Simulation summary

| Crystal | Symmetry | Functional | Result | measured |
|---|---|---|---|---|
| Cu2MgSiSeS3 | Cm | DFT-r2SCAN | calculated density 3.80 g/cm^3; decomposition energy ΔEd (compound minus competing phases) 15 meV/atom; cohesive energy per atom 3.99 eV atom⁻¹ | - |
| LiRh2Bi | Fm-3m | DFT-r2SCAN | calculated density 11.25 g/cm^3; decomposition energy ΔEd (compound minus competing phases) 17 meV/atom; cohesive energy per atom 3.98 eV atom⁻¹; DOS at the Fermi level 0.52 per eV per atom | - |
| Sn3Te4 | R-3m | r2SCAN+rVV10 | calculated density 6.41 g/cm^3; decomposition energy ΔEd (compound minus competing phases) -2 meV/atom; cohesive energy per atom 3.13 eV atom⁻¹; DOS at the Fermi level 0.56 per eV per atom | - |
| Sc3PdAl3Ge2 | P-62m | DFT-r2SCAN | calculated density 4.94 g/cm^3; decomposition energy ΔEd (compound minus competing phases) -37 meV/atom; cohesive energy per atom 4.70 eV atom⁻¹; DOS at the Fermi level 0.42 per eV per atom | - |
| Rb6PdGe2 | R-3m | DFT-r2SCAN | calculated density 3.47 g/cm^3; decomposition energy ΔEd (compound minus competing phases) 168 meV/atom; cohesive energy per atom 1.83 eV atom⁻¹; DOS at the Fermi level 0.34 per eV per atom | - |
| monoclinic germanium monophosphide | - | r2SCAN+D4 | calculated density 4.00 g/cm^3 | GeP (tetragonal high-pressure phase (distorted NaCl), quenched, I4mm): density 4.9 g/cm³ (X-ray density) |
| In12V3TcO28 | Imm2 | DFT-r2SCAN | calculated density 6.48 g/cm^3; decomposition energy ΔEd (compound minus competing phases) 69 meV/atom; cohesive energy per atom 4.86 eV atom⁻¹ | - |
| Zr2TiAl3 | P4/mmm | DFT-r2SCAN | calculated density 4.74 g/cm^3; decomposition energy ΔEd (compound minus competing phases) 63 meV/atom; cohesive energy per atom 4.92 eV atom⁻¹; DOS at the Fermi level 0.73 per eV per atom | - |
| Mn2Pt5Ga | Pbam | DFT-r2SCAN | calculated density 16.14 g/cm^3; decomposition energy ΔEd (compound minus competing phases) -27 meV/atom; cohesive energy per atom 5.37 eV atom⁻¹; DOS at the Fermi level 0.36 per eV per atom | - |
| Ta3Al | Cmcm | DFT (LDA) | calculated density 14.23 g/cm^3; decomposition energy ΔEd (compound minus competing phases) 40 meV/atom; DOS at the Fermi level 0.47 per eV per atom | - |
| TlNi3S3 | R-3 | r2SCAN+rVV10 | calculated density 6.17 g/cm^3; decomposition energy ΔEd (compound minus competing phases) 65 meV/atom; cohesive energy per atom 4.16 eV atom⁻¹; DOS at the Fermi level 0.59 per eV per atom | - |
| La3Ni4Si4 | Immm | DFT-r2SCAN | calculated density 6.24 g/cm^3; decomposition energy ΔEd (compound minus competing phases) 12 meV/atom; cohesive energy per atom 5.22 eV atom⁻¹; DOS at the Fermi level 0.79 per eV per atom | - |